First-principles data

- BeZnGe2N4 [I-4, #82]: PBEsol V/N 10.2 Å3/atom
- AgCuCo2O4 (silver copper cobalt oxide) [P-6m2, #187]: r2SCAN V/N 10.3 Å3/atom